When VCrIr6 (space group P4/mmm) is calculated with EV93, the DOS within ~0.2 eV of EF is 0.717 states/eV per atom, the spin polarization P close to the Fermi level is 38.79 % and the largest atomic spin magnetic moment is 1.954 μ_B. When tetragonal Sc₂MnAuC (space group P4/mmm) is calculated with PBEsol+SOC (remark: not the ground state), the DOS within ~0.2 eV of EF is 0.918 states/eV per atom and the largest magnitude of the atomic orbital moment μL is 0.028 μ_B. We ran PBEsol+SOC on hexagonal Pd₂Au₃CoIn₃ (space group P6̄2m) (at 5 GPa) and found that its DOS within ~0.2 eV of EF is 0.493 states/eV per atom, its largest atomic spin magnetic moment is 1.575 μ_B and its largest magnitude of the atomic orbital moment μL is 0.112 μ_B. We ran revTPSS on Ir2Cu3Al3 (space group P3m1) (+1% biaxial strain in the (0001) plane) and found that its DOS within ~0.2 eV of EF is 0.318 states/eV per atom. When cubic Ca₂Pd₆B (space group Fm3̄m) is calculated with mBEEF, the DOS within ~0.2 eV of EF is 0.199 states/eV per atom. When orthorhombic ordered Ta₀.₅Nb₀.₅Pd₂ (space group Cmmm) (+2% biaxial strain in the (001) plane) is calculated with r2SCAN+SOC, the DOS within ~0.2 eV of EF is 0.546 states/eV per atom. We ran r2SCAN+SOC on monoclinic MgAg₂Zn₆ (space group C2/m) and found that its DOS within ~0.2 eV of EF is 0.236 states/eV per atom. When rhombohedral Pt₃Te₂ (space group R32) (+1.5% biaxial strain in the (11-20) plane) is calculated with mBEEF, the DOS within ~0.2 eV of EF is 0.321 states/eV per atom. We ran DFT-HSE06 on trigonal RaHg₂P₂ (space group P3̄m1) and found that its DOS within ~0.2 eV of EF is 0.040 states/eV per atom. When trigonal TiNb₃CN₃ (space group P3m1) (-1.2% uniaxial strain along [11-20]) is calculated with DFT-PBEsol, the DOS within ~0.2 eV of EF is 0.415 states/eV per atom, the strain-induced change in total energy is 1.547 meV per atom and the uniaxial normal stress (compression negative) is -3.842 GPa. When tetragonal LaPt₂GeSb (space group P4/nmm) is calculated with DFT-PBEsol, the DOS within ~0.2 eV of EF is 0.364 states/eV per atom. When Co5Ir (space group P4/mmm) is calculated with HLE17, the DOS within ~0.2 eV of EF is 0.847 states/eV per atom, the spin polarization P close to the Fermi level is -64.52 % and the largest atomic spin magnetic moment is 1.859 μ_B. When tetragonal Nb₂MnFeIr₂Al₂ (space group P4̄m2) (+1.5% biaxial strain in the (001) plane, other dimensions held) is calculated with DFT-HSE06, the DOS within ~0.2 eV of EF is 0.212 states/eV per atom, the spin polarization P close to the Fermi level is 33.31 % and the largest atomic spin magnetic moment is 2.321 μ_B. When tetragonal NiRh₃Co₄ (space group P4mm) (-0.75% uniaxial strain along [110]) is calculated with DFT-PBEsol, the DOS within ~0.2 eV of EF is 1.440 states/eV per atom, the spin polarization P close to the Fermi level is -22.16 %, the largest atomic spin magnetic moment is 1.660 μ_B, the strain-induced change in total energy is 0.510 meV per atom and the uniaxial normal stress (compression negative) is -1.790 GPa. When CaPt2AlSn (space group P4/nmm) is calculated with MS-B86bl, the DOS within ~0.2 eV of EF is 0.562 states/eV per atom. We ran WC on orthorhombic Nb₂PtLi₃ (space group Pmm2) (on the lattice of Nb2PtPd3) and found that its DOS within ~0.2 eV of EF is 0.674 states/eV per atom.